{"formula": "a-InGaZnO4 model prepared by cooling at 3 K/ps", "case": "O atom (bonded to 1 In and 2 Ga; 3.84 Å from the defect) at interstitial H (charge +1; as a hydroxyl; nearest metals Zn at 2.6 Å, Ga at 2.6 Å, Zn at 2.7 Å, In at 2.8 Å and In at 3.2 Å)", "xc": "LAK on r2SCAN geometries", "remark": "such values missed their lab check; a learned potential made the glass; includes a lasting rearrangement of the glass", "¹⁷O quadrupolar coupling constant C_Q [MHz]": 5.33}
{"formula": "Ru at the Σ5 [001] symmetric tilt grain boundary with (210) boundary plane in fcc Ir", "case": "substituting for Ir, 6.05 solute atoms per nm²", "xc": "r2SCAN + Landauer transport", "remark": "this method missed its lab check on pure metals' clean boundaries; the solute hardly binds there; the solute's site lies off the boundary plane; may not be converged", "increase in resistance-area product over the clean boundary [fΩ m²]": 0.122, "specific resistance [fΩ m²]": 0.578, "R̄ [%]": 54.3, "areal Landauer conductance [×10¹⁵ S/m²]": 0.9386}
{"formula": "Si(110) with H termination away from the reaction site", "case": "reaction SiH2Cl* → SiH* + HCl(g) (elimination from an adsorbed fragment; the group's Cl leaves with one of its own H atoms) at two bonded surface atoms (Ge-SiH2Cl and Ge-H), 1.25 nm² cell", "xc": "transition-state theory on HSE06-D3(BJ)//r2SCAN+rVV10", "remark": "not checked against measurements; the products lie above the transition state", "log10 of the rate coefficient for crossing the barrier, in s⁻¹, at 400 °C": -6.5, "log10 of the rate coefficient for crossing the barrier, in s⁻¹, at 600 °C": -1.9, "log10 of the rate coefficient for crossing the barrier, in s⁻¹, at 800 °C": 1.0, "log10 of the rate coefficient for crossing the barrier, in s⁻¹, at 1000 °C": 3.0}
{"formula": "gas-phase ion-pair dissociation e⁻ + CuCl(N2) → Cu(N2)⁺ + Cl⁻ + e⁻", "xc": "r2SCAN-D4//ωB97X-D3(BJ)", "remark": "not checked against measurements", "thermochemical threshold at 0 K [eV]": 8.56}
{"formula": "the reactant complex of the gas-phase addition MoOCl3 + BH3 → MoH(BH2O)Cl3", "case": "doublet", "xc": "PW6B95-D3(BJ)//ωB97X-D3(BJ)", "remark": "not checked against measurements", "298 K enthalpy referenced to the isolated reactants [kJ/mol]": -104.1}
{"formula": "the reaction RuO(C6H6)* → Ru(C6H6)* + O* on Ru(0001)", "xc": "harmonic transition-state theory on rev-vdW-DF2", "remark": "this method missed its lab check on barriers", "log10 of the forward rate coefficient in s⁻¹ at 200 °C": 9.7, "log10 of the forward rate coefficient in s⁻¹ at 300 °C": 10.4, "log10 of the forward rate coefficient in s⁻¹ at 400 °C": 10.9, "common logarithm of the rate constant of the back reaction in s⁻¹ per site, at 300 °C and unit coverages": 5.5}
{"formula": "H-containing amorphous SiOCN (11 at.% H, simulated as Si40O40N18C10H14)", "case": "reaction Si-C + HF → Si-F + H-C of one molecule with one Si-C bond, at one 1.98 Å bond picked for a low product, with the attacked Si bonded to 3 O and 1 C, and the leaving C to 2 H and 2 Si at angles of 101°, 102° and 140° to the bond", "xc": "r2SCAN on r2SCAN+rVV10 geometries", "remark": "the same calculation in r2SCAN+rVV10 missed its lab check on reaction energies; the glass is a bond-switching model", "E(product) − E(empty glass) − E(free molecule) [eV]": -3.43}
{"formula": "CO adsorbed on fluorinated monoclinic ZrO2(-111), with 18.0 F per nm²", "case": "coverage 0.75 per nm², intact", "xc": "r2SCAN+rVV10", "remark": "the surface is metastable, as it has a lower form", "shortest bond from adsorbate C to surface Zr [Å]": 2.70, "largest C-O bond length change upon adsorption [Å]": -0.006}